Computed values

compound  space group  case  theory  result
rhombohedral Pt1 S6 Sn1 Ti1  R3, rhombohedral  under biaxial strain of +2% in the (0001) plane, other dimensions fixed  HSE06+D3  computed minimum direct energy gap 1.712 eV; direction-averaged hole mass m$_h$ (harmonic mean) 1.006 m_e; total energy per atom referenced to zero strain 7.555 meV atom⁻¹; mean in-plane stress (negative in compression) 3.048 GPa
tetragonal In2 Pt5 Sc1  I4/mmm, tetragonal  +0.75% (001) biaxial strain  DFT-r2SCAN  volume 17 Å³/atom